Formula & Theory & Remark & Layer-breathing force constant per unit area (K$_{z}$) [GPa/nm] \\
\hline
BL Mn$_{2}$NiSe$_{4}$ & r2SCAN+rVV10 & the normal stiffness and gap between the layers' outermost nuclei missed their lab checks & 50.8 \\